Computed values

| compound | space group | system | method | result |
|---|---|---|---|---|
| GdB2 | P6/mmm | (11-20) surface, 6.5 Å film | DFT-PBEsol | N(E) within ~0.2 eV of EF 0.534 states/eV per atom; spin polarization near EF -18.32 %; highest spin moment of any atom 6.979 Bohr magnetons |
| Ge2SnTe4 | C2/m | (110) surface, 15.5 Å film | DFT-HSE06 | N(E) within ~0.2 eV of EF 0.251 states/eV per atom |
| Sc3S2 | R-3m | (11-20) surface, 7.1 Å film | optB86b-vdW | N(E) within ~0.2 eV of EF 0.974 states/eV per atom |
| intermetallic LaRhGa | P-62m, no. 189 | (10-10) slab, slab thickness = 6.1 Å | DFT-HSE06 | N(E) within ~0.2 eV of EF 0.522 states/eV per atom |